Calculated properties

| Formula | System | Functional | Difference in zero-point vibrational energy between the product and the separated reactants [eV] |
|---|---|---|---|
| F-terminated Ge(110) with one F per top-layer Ge atom | etch step F(g) → F (on the site's own Ge), with the surface's Ge-Ge (the named bond) parted (the first reaction of F• near the Ge-Ge chain bond of (*Ge)(*GeF)GeF2; once the site has reacted with 1 F2), periodic surface cell, 1.36 nm² in area | r2SCAN+rVV10 | 0.06 |